* GaN, germanium incorporated on the nitrogen sublattice, charge +2, spin 3/2, about C3v symmetry, nucleus: Ga with 3 N at 1.90 Å and 1 Ge at 2.41 Å, 2.41 Å from the atom with the most spin: r2SCAN on HSE06 geometries ⁶⁹Ga quadrupolar coupling constant C<sub>Q</sub> 54.6 MHz, net unpaired spin inside the atomic Voronoi polyhedron 0.102 electrons